When GaP (F-43m) at 6.25% O occupancy of the P site (1.5×10²¹ O atoms per cm³) (periodic array of neutral dopants, at the undoped r2SCAN lattice, no spin-orbit coupling) is calculated with TASK on r²SCAN geometries (remark: not checked against measurements), the oxygen character of the conduction band edge is 0.4 % and the E_c(minority spin) − E_c(majority spin) is 0.082 eV.